First-principles data

1. tetragonal YScCo4Si2B2 [P4/mmm, tetragonal]: linear response in PBEsol electron-phonon coupling constant λ 0.27
2. rhombohedral LaY [R-3m, rhombohedral]: linear response in PBEsol electron-phonon coupling constant λ 0.73
3. tetragonal Rb2Nb4O5F2 [I4/mmm, tetragonal]: linear response in PBEsol electron-phonon coupling constant λ 0.20
4. orthorhombic BaRhSb2 [Cmcm, orthorhombic]: linear response in PBEsol electron-phonon coupling constant λ 0.43
5. cubic LaCu2In [Fm-3m, cubic]: linear response in PBEsol electron-phonon coupling constant λ 0.52
6. cubic SrLaTl2 [Fm-3m, cubic]: linear response in PBEsol electron-phonon coupling constant λ 0.79
7. Sr2Ge2Bi [Cmmm]: linear response in PBEsol electron-phonon coupling constant λ 0.60
8. ThCd2 [P6/mmm]: linear response in PBEsol electron-phonon coupling constant λ 0.58